Simulation summary

[HISS] Si on Hf's site near the interface of monoclinic HfO2(001) on amorphous SiO2, 0.4 Å into the monoclinic HfO2 from interface 2, at a site bonded to 7 O (remark: one site in one model; includes a wider rearrangement of the stack; not converged with the cell's size; the same calculation in HSE06 missed its lab check): Et − EV (0/-2, m-HfO2) = 6.01 eV